Calculated properties

- InSbS₄ in P2/m, No. 10, at T = 300 K: r²SCAN+rVV10 phonon frequency at 50% of cumulative κ_lat (grain size 100 nm) 67 1/cm, phonon frequency at 90% of cumulative κ_lat (grain size 100 nm) 147 1/cm
- Ba₂ZnSe₃ in Pnma, No. 62, at T = 300 K: r²SCAN+rVV10 phonon frequency at 50% of cumulative κ_lat (grain size 100 nm) 43 1/cm, phonon frequency at 90% of cumulative κ_lat (grain size 100 nm) 100 1/cm
- La4MgSi3O13 in P63, at 300 K: r2SCAN meta-GGA phonon frequency at 50% of cumulative κ_lat (grain size 100 nm) 56 1/cm, phonon frequency at 90% of cumulative κ_lat (grain size 100 nm) 285 1/cm
- NaLa2OsO6 in P21/c, at 600 K: r2SCAN meta-GGA phonon frequency at 50% of cumulative κ_lat (grain size 100 nm) 55 1/cm, phonon frequency at 90% of cumulative κ_lat (grain size 100 nm) 148 1/cm
- rhabdophane-type NdPO₄, at T = 600 K: r2SCAN meta-GGA phonon frequency at 50% of cumulative κ_lat (grain size 100 nm) 63 1/cm, phonon frequency at 90% of cumulative κ_lat (grain size 100 nm) 301 1/cm
- Y₅Ge₄ in Cmce, No. 64, at T = 300 K: r2SCAN meta-GGA phonon frequency at 50% of cumulative κ_lat (grain size 100 nm) 60 1/cm, phonon frequency at 90% of cumulative κ_lat (grain size 100 nm) 138 1/cm
- Ti₃Ni₄Sb₄ in I4̄2m, No. 121, at T = 300 K: r2SCAN meta-GGA phonon frequency at 50% of cumulative κ_lat (grain size 100 nm) 72 1/cm, phonon frequency at 90% of cumulative κ_lat (grain size 100 nm) 149 1/cm
- ZnPdO₃ in R3̄, No. 148, at T = 300 K: r2SCAN meta-GGA phonon frequency at 50% of cumulative κ_lat (grain size 100 nm) 88 1/cm, phonon frequency at 90% of cumulative κ_lat (grain size 100 nm) 208 1/cm
- BaNi₂(PO₄)₂ in R3̄, No. 148, at T = 600 K: r²SCAN+U phonon frequency at 50% of cumulative κ_lat (grain size 100 nm) 93 1/cm, phonon frequency at 90% of cumulative κ_lat (grain size 100 nm) 299 1/cm
- Fe₂(SeO₄)₃ in R3̄, No. 148, at T = 300 K: r²SCAN+U phonon frequency at 50% of cumulative κ_lat (grain size 100 nm) 58 1/cm, phonon frequency at 90% of cumulative κ_lat (grain size 100 nm) 216 1/cm
- kesterite-type Cu₂ZnSiSe₄, at T = 600 K: r2SCAN meta-GGA phonon frequency at 50% of cumulative κ_lat (grain size 100 nm) 41 1/cm, phonon frequency at 90% of cumulative κ_lat (grain size 100 nm) 84 1/cm
- MnThTe3 in Cmcm, at 300 K: r²SCAN+rVV10 phonon frequency at 50% of cumulative κ_lat (grain size 100 nm) 45 1/cm, phonon frequency at 90% of cumulative κ_lat (grain size 100 nm) 110 1/cm